{"formula": "adatom of phosphorus on the Ti5Si3(0001) surface terminated by a mixed silicon–titanium layer", "case": "2.1 P atoms/nm², most stable site", "xc": "RPBE on rescaled rev-vdW-DF2 geometries", "remark": "the same calculation in rev-vdW-DF2 missed its lab check on pure metals", "adsorption energy (P taken from gaseous PH3 minus 3/2 H2, negative if exothermic) [eV]": -1.63}
{"formula": "atomic C on the Si-terminated MnP-type RhSi(011) surface", "case": "axes b < a < c, 1.3 C atoms/nm², most stable site", "xc": "RPBE on rescaled rev-vdW-DF2 geometries", "remark": "the same calculation in rev-vdW-DF2 missed its lab check on pure metals", "adsorption energy (C taken from gaseous CH4 minus 2 H2, negative if exothermic) [eV]": 3.14}